Compound	System	Functional	Remark	Result
gaseous imidazole	C atom (bonded to H and 2 N), gas phase, single molecule	r2SCAN on r2SCAN+rVV10 geometries	-	ground-state q_Bader(C) 1.05 e; Bader charge on C in the core-hole state, including the charge of the hole -0.22 e
clean (111) surface of iridium	C atom (in CO; bonded to O, and to Ir of the surface) of reacted COS (split into CO (on Ir) and S (on Ir)), adsorbed at a surface density of 0.98 × 10¹⁴ per cm²	r2SCAN ΔSCF on r2SCAN+rVV10 geometries	not checked against measurements; other products may be lower	C 1s BE shift (adsorbate-free surface WF added, ref. C bound to O and S in COS gas) -3.70 eV; initial-state part of the C 1s shift (relative to C bonded to O and S in gaseous COS, after adding the adsorbate-free surface's work function) -0.09 eV; final-state (screening) part of the C 1s shift (relative to C bonded to O and S in gaseous COS, after adding the adsorbate-free surface's work function) -3.61 eV
hydroxylated α-Al₂O₃(0001) (15.3 nm⁻² bridging OH) with 5.1 nm⁻² of the OH exchanged for Cl	removal of one surface atom as AlCl3(g), lateral cell area of 1.37 nm²	RPBE//r2SCAN+rVV10	not checked against measurements; a rebuilt layer, which a real surface needn't reach; an upper bound	removal energy of the most easily removed site found, with surface species providing any ligands 1.40 eV
α-cristobalite SiO₂(101) surface with 2.4 OSi(CH3)3 and 2.4 OH groups per nm²	C atom (in C4H8O; bonded to 3 H and C) of reacted butanal (turned into C5H11O (with CH3 from the slab, on Si)), adsorbed at a surface density of 0.61 × 10¹⁴ per cm²	HSE06 ΔSCF on r2SCAN+rVV10 geometries	not checked against measurements; one of several forms of this termination; other products may be lower	core-level C 1s binding-energy shift (relative to C bonded to 3 H and C in gaseous butanal) -0.94 eV
non-crystalline InGaZnO₄ formed by cooling at 3 kelvin per picosecond	O atom (bonded to 3 Ga at 1.83 to 2.29 Å), defect-free, melt-quenched sample 1	HSE06 on r2SCAN geometries	such values missed their lab check; a learned potential made the glass; the sign means little, as η is near 1	oxygen-17 quadrupolar coupling C_Q 4.66 MHz
CH₃C(CH₂)O* dissociation to CH₂C(CH₂)O* + H* at the (101̄5) surface of ruthenium	-	harmonic transition-state theory on r2SCAN+rVV10//rev-vdW-DF2	the same calculation in rev-vdW-DF2 missed its lab check on barriers	log₁₀ of the forward rate constant kf (s⁻¹) at 200 °C 9.3; log₁₀ of the forward rate constant kf (s⁻¹) at 300 °C 9.8; log₁₀ of the forward rate constant kf (s⁻¹) at 400 °C 10.1; log10 of the backward rate constant in site⁻¹ s⁻¹ at 300 °C and unit coverages 5.9
second intermediate in Ga–P bond cleavage of GaCl₂(H₂O)-PH₂ (GaP cluster model) by HF in water	3 further explicit waters, etchant at 1 mol/L, a path on which the metal first binds the new group; at this point: with the bond whole and a new group other than water on the metal	B3LYP-D4/C-PCM	-	interatomic distance r(Ga-P) for the bond to the departing group 2.562 Å; Ga-F bond length (entering group) 1.860 Å; entering group–reaction centre–leaving group bond angle 84 deg
clean (110) surface of molybdenum	O atom (bonded to C and Si) of intact adsorbed Si(OEt)4, adsorbed at a surface density of 0.89 × 10¹⁴ per cm²	PBEsol ΔSCF on r2SCAN+rVV10 geometries	its lab check passed, but had no case like this; partly dissociated, with a bond stretched by over 18%; the hole is probably overscreened in this small cell	O 1s BE (vs. EF, one-point calibration to experiment) 532.27 eV
the reaction Ti(N(CH3)2)3Cp(g) + 3 AlH3(N(CH3)3)(g) → Al3Ti(s) + 3 N(CH3)3(g) + 3 CH3NCH2(g) + 3/2 C2H4(g) + 3/2 H2(g) + 2 CH4(g)	-	rev-vdW-DF2	this method missed its lab check, putting depositions too far uphill	electronic energy of reaction 1.94 eV; free energy change of the reaction at 200 °C, 1 bar of each gas -2.88 eV; free energy change of the reaction at 300 °C, 1 bar of each gas -3.87 eV; free energy change of the reaction at 400 °C, 1 bar of each gas -4.85 eV
wurtzite Al₀.₇₅Sc₀.₂₅N doped with Hf (12.5% of cation sites), charge-compensated by cation vacancies (4.17% of cation sites)	fully relaxed, single Al₂₈Sc₁₂Hf₆N₄₈ SQS, single domain	hybrid DFT (HSE06)	the same calculation in r2SCAN+rVV10 missed its lab check	piezoelectric tensor component d33 29.2 pm/V; piezoelectric tensor component d31 -9.6 pm/V; piezoelectric tensor component d15 -1.3 pm/V; d33,f of a substrate-clamped film along the c axis 16.44 pm/V
aluminum-doped monoclinic HfO₂, S.G. P21/c, 6.25% cation-site doping, O-site vacancies 1.56% compensating and 3.12% uncompensated	zero stress, one Hf₃₀Al₂O₆₁ special quasirandom structure (SQS)	DFT (LDA)	not checked against measurements	mean static dielectric constant at fixed strain 17.3; mean electronic dielectric constant 5.29; smallest principal static relative permittivity, strain-clamped 14.3; intermediate principal component of the static permittivity tensor (clamped) 17.8; maximum principal static dielectric constant, strain-clamped 19.8
the reaction Al(CH3)2* + TaBr5* → Al(CH3)2Br* + TaBr4* on Al-terminated Al3Ta(110)	-	harmonic transition-state theory on optB88-vdW//rev-vdW-DF2	the same calculation in rev-vdW-DF2 missed its lab check on barriers	log10 of the backward rate constant in site⁻¹ s⁻¹ at 300 °C and unit coverages 0.6